{"compound": "DyOCl", "space_group": "P4/nmm", "system": "(001) surface", "method": "r2SCAN+rVV10", "γ_surf [J m-2]": 0.35}
{"compound": "Ta2MoHg", "space_group": "No. 129", "method": "PBEsol", "calculated Eg [eV]": 0.00}
{"compound": "MgFe2Ir4Al", "space_group": "P4/mmm", "system": "(113) surface", "method": "r2SCAN", "γ_surf [J m-2]": 2.59}
{"compound": "ordered Zr0.5Ti0.5O2", "space_group": "No. 15", "method": "r2SCAN", "magnetization M [μ_B/atom]": 0.00}
{"compound": "Dy2Ru2GaSi3", "space_group": "P21/m", "method": "PBEsol", "crystallographic density Dx [g/cm³]": 8.09, "energy above the convex hull of competing phases [meV/atom]": 35, "total density of states (TDOS) at EF [per eV per atom]": 0.40}
{"compound": "CsSr5N10", "space_group": "No. 67", "method": "r2SCAN+rVV10", "maximum magnetic moment on an individual atom [Bohr magnetons]": 0.26, "magnetic polarization J [T]": 0.00, "Fermi-level spin polarization magnitude [%]": 0.00}
{"compound": "AgPt2Se3", "space_group": "P-3m1", "method": "r2SCAN+rVV10", "crystallographic density Dx [g/cm³]": 10.00, "energy above the convex hull of competing phases [meV/atom]": -13, "E_coh [eV per atom]": 4.28}
{"compound": "Mn5Si3-type Zr5Si3", "space_group": "No. 193", "method": "r2SCAN", "crystallographic density Dx [g/cm³]": 5.81, "energy above the convex hull of competing phases [meV/atom]": 22, "E_coh [eV per atom]": 6.17, "total density of states (TDOS) at EF [per eV per atom]": 0.37, "expt.": "density 5.9 g/cm³"}
{"compound": "Er3Ru2Ge3", "space_group": "No. 63", "method": "r2SCAN", "incompressibility [GPa]": 116}
{"compound": "Mg2CuZn3(310) surface", "space_group": "No. 212", "method": "r2SCAN", "γ_surf [J m-2]": 1.23}
{"compound": "Pt4Ge", "space_group": "No. 65", "method": "r2SCAN", "crystallographic density Dx [g/cm³]": 17.60, "energy above the convex hull of competing phases [meV/atom]": 17, "E_coh [eV per atom]": 5.56, "total density of states (TDOS) at EF [per eV per atom]": 0.47}
{"compound": "Sc3Ti13C8", "space_group": "No. 221", "system": "dilute limit of O doping", "method": "r2SCAN", "C-site substitutional solution enthalpy of O [eV]": -6.85, "heat of solution of oxygen on the carbon sublattice at the solubility limit [eV]": -0.31, "O_C defect relaxation volume ΔV_rel [Å^3]": -4.7}